Calculations on WV2Si5Ge in C2 with PBEsol+DMFT yield a theoretical VBM–CBM gap of 0.00 eV.